Calculated properties

We ran DFT-HSE06 on a C vacancy near the interface of SiO2 on the polar faces of 4H-SiC (model 3) (3.8 Å into the 4H-SiC from interface 1, the Si face, (0001), of 4H-SiC against SiO2, at a site bonded to 4 Si) (remark: one site in one model; this method missed its lab check) and found that its transition level above valence band of amorphous SiO2 (+1/0) is 3.88 eV, its transition level below conduction band of amorphous SiO2 (+1/0) is 3.59 eV, its transition level above valence band of 4H-SiC (0/-1) is 2.68 eV, its transition level below conduction band of 4H-SiC (0/-1) is 0.45 eV, its transition level above valence band of amorphous SiO2 (0/-1) is 5.15 eV and its transition level below conduction band of amorphous SiO2 (0/-1) is 2.32 eV.